DFT results

Q: What does r²SCAN ΔSCF on r²SCAN+rVV10 geometries give for a C atom (in C2H5Ga; bonded to 3 H and C) of reacted GaEt3 (split into C2H5Ga (on Ru) and 2 × C2H5 (on Ru)) on clean (0001) surface of ruthenium (surface concentration Γ = 0.99 nm⁻²) (remark: not checked against measurements; other products may be lower)?
A: The initial-state part of the C 1s shift (relative to C bonded to 3 H and C in gaseous GaEt3, after adding the adsorbate-free surface's work function) is 1.16 eV.

Task: estimate the r²SCAN ΔSCF on r²SCAN+rVV10 geometries result for a C atom (in C3H8N; bonded to 3 H and N) of the adsorbed product of the step Hf(NEtMe)4 → Hf(NEtMe)3* + NEtMe* on bare TiN(100) surface (surface concentration Γ = 0.86 nm⁻²) (remark: not checked against measurements; the product may have lower forms).
Answer: initial-state part of the C 1s shift (relative to C bonded to 3 H and N in gaseous Hf(NEtMe)4, after adding the adsorbate-free surface's work function) 0.04 eV

Task: estimate the r²SCAN ΔSCF on r²SCAN+rVV10 geometries result for a C atom (in C3H9Si; bonded to 3 H and Si, and to La of the surface) of the adsorbed product of the step SiMe3(NMe2) → SiMe3* + NMe2* on bare h-La2O3(0001) (surface concentration Γ = 0.83 nm⁻²) (remark: not checked against measurements; the product may have lower forms).
Answer: initial-state part of the C 1s shift (relative to C bonded to 3 H and Si in gaseous SiMe3(NMe2)) 0.30 eV

Task: estimate the r²SCAN ΔSCF on r²SCAN+rVV10 geometries result for a surface C atom (bonded to 3 C; level with the surface's top heavy atom; one of 16 alike) of bare diamond(100), with symmetric dimers (2×1).
Answer: initial-state part of the C 1s shift (relative to the substrate's own line) -0.77 eV